Simulation summary

evGW0@r2SCAN run on ordered Sn0.25Si0.75O2 [Cmmm] finished: theoretical Eg (direct) = 6.425 eV
PET-MAD-S 1.6 (machine-learned potential) run on Cs2HfF6 (cesium hexafluorohafnate) [Fm-3m] finished: arithmetic mean of the Voigt and Reuss shear moduli = 6.90 GPa, aggregate Young's modulus Y (VRH) = 18.35 GPa, elastic modulus C11 = 29.60 GPa, elastic modulus C12 = 12.02 GPa, elastic modulus C44 = 5.87 GPa, Poisson's ratio (Voigt–Reuss–Hill average) = 0.329
SOGGA11 run on MgAl2O4 (magnesium aluminate) [Cmcm] finished: theoretical band-gap energy = 5.41 eV
DFT-r2SCAN run on MgZn3S2Te2 [R3m] finished: volume per atom = 24.9 Å³ per atom
DFT-r2SCAN run on BaZrN2 [I-42d] finished: directionally averaged hole effective mass (harmonic mean) = 0.889 m0, energy relative to the P4/nmm phase = 82.29 meV per atom
HSEsol run on BaPt3Ag2 [P6/mmm] finished: theoretical band-gap energy = 0.00 eV
MS-PBEl run on BaZnSi3 [I4mm], same cell size and shape as BaZnAl3 finished: density of states within about 0.2 eV of the Fermi energy = 0.418 states/eV per atom
PET-MAD-S 1.6 (machine-learned potential) run on La6Cd3In [Pmm2] finished: softest optical mode frequency at q = 0 (negative if unstable) = 24.56 cm⁻¹
DFT-r2SCAN run on LaY2NC2 [P-3m1], ε_biax = -2% in the (0001) plane finished: ε⊥ (normal to the (0001) plane) = 1.305 %
DFT-PBEsol run on SrNiAgGa [R3m] finished: softest optical mode frequency at q = 0 (negative if unstable) = 79.48 cm⁻¹
DFT-r2SCAN run on Sn2Pb3Si3 [Cmm2] finished: density of states within about 0.2 eV of the Fermi energy = 0.115 states/eV per atom
DFT-PBEsol run on Ba2HfPdO6 [Fm-3m] finished: bulk modulus = 171 GPa